LAK on r2SCAN geometries predicts that an O atom (bonded to 4 Zn; 3.37 Å from the defect) at an O vacancy (charge +2; the missing O was bonded to 1 In and 3 Zn; nearest metals In at 2.1 Å, Zn at 2.3 Å, Zn at 2.7 Å, Zn at 3.1 Å and Zn at 3.2 Å) in amorphous In-Zn oxide (In:Zn = 1:3) (remark: such values missed their lab check; a learned potential made the glass) has a C_Q (e²qQ/h) of ¹⁷O of 1.82 MHz.
DFT-r2SCAN gives an O atom (bonded to 4 In at 2.12 to 2.30 Å) in InGaZnO4 (amorphous) (pristine, quenched model 8) (remark: such values missed their lab check; a learned potential made the glass) a C_Q (e²qQ/h) of ¹⁷O of -1.22 MHz and a quadrupolar asymmetry of 0.48.
LAK on r2SCAN geometries predicts that an O atom (bonded to 1 In, 1 Ga and 2 Zn; 3.59 Å from the defect) at an O vacancy holding two H (charge 0; as two H on metals; the missing O was bonded to 1 In, 1 Ga and 2 Zn; nearest metals Ga at 1.8 Å, Zn at 1.8 Å, Zn at 2.5 Å, In at 2.9 Å and Zn at 3.5 Å) in amorphous indium gallium zinc oxide with an atomic ratio of In:Ga:Zn = 1:3:6 (remark: such values missed their lab check; a learned potential made the glass; includes a lasting rearrangement of the glass) has a C_Q (e²qQ/h) of ¹⁷O of 2.97 MHz.
LAK on r2SCAN geometries gives an O atom (bonded to 3 In and 1 Zn; 3.50 Å from the defect) at interstitial H (charge -1; as H on metal; nearest metals Zn at 1.6 Å, Ga at 1.8 Å, In at 3.0 Å, In at 3.2 Å and Zn at 3.3 Å) in amorphous indium gallium zinc oxide with an atomic ratio of In:Ga:Zn = 2:1:1 (remark: such values missed their lab check; a learned potential made the glass; usually not the lowest form at this charge; the sign means little, as η is near 1) a C_Q (e²qQ/h) of ¹⁷O of 1.65 MHz.
LAK on r2SCAN geometries predicts that an O atom (bonded to 3 Ga; 3.54 Å from the defect) at an O vacancy (charge 0; the missing O was bonded to 3 Ga; nearest metals Ga at 1.4 Å, Ga at 1.5 Å, Ga at 2.1 Å, Ga at 3.2 Å and Ga at 3.3 Å) in a-Ga-Zn-O (cation ratio Ga:Zn = 5:1) (remark: such values missed their lab check; a learned potential made the glass) has a C_Q (e²qQ/h) of ¹⁷O of 4.10 MHz.
HSE06 on r2SCAN geometries predicts that an O atom (bonded to 2 Ga and 1 Zn; 3.06 Å from the defect) at interstitial H (charge +1; as a hydroxyl; nearest metals Ga at 2.3 Å, Zn at 2.4 Å, Ga at 3.3 Å, Zn at 3.3 Å and Zn at 3.4 Å) in amorphous indium gallium zinc oxide with an atomic ratio of In:Ga:Zn = 1:3:2 (remark: such values missed their lab check; a learned potential made the glass) has a C_Q (e²qQ/h) of ¹⁷O of 6.05 MHz.
LAK on r2SCAN geometries predicts that an O atom (bonded to 3 In; to 4 In without the defect; 3.09 Å from the defect) at interstitial H (charge -1; as H on metal; nearest metals Ga at 1.5 Å, In at 2.3 Å, In at 2.5 Å, In at 3.3 Å and Ga at 3.4 Å) in a-In-Ga-O (cation ratio In:Ga = 3:1) (remark: such values missed their lab check; a learned potential made the glass; usually not the lowest form at this charge; includes a lasting rearrangement of the glass) has a C_Q (e²qQ/h) of ¹⁷O of 3.12 MHz.
DFT-r2SCAN gives an O atom (bonded to 3 In and 1 Ga; 3.35 Å from the defect) at interstitial H (charge +1; as a hydroxyl; nearest metals In at 2.5 Å, In at 2.8 Å, In at 2.9 Å, In at 3.1 Å and In at 3.1 Å) in amorphous In-Ga-Zn oxide (In:Ga:Zn = 3:1:1) (remark: such values missed their lab check; a learned potential made the glass) a C_Q (e²qQ/h) of ¹⁷O of 3.00 MHz and a quadrupolar asymmetry of 0.63.